DFT results

According to r2SCAN+U, CoLaSrO$_4$ [Cmcm, #63] has an energy of formation of -2.71 eV/atom.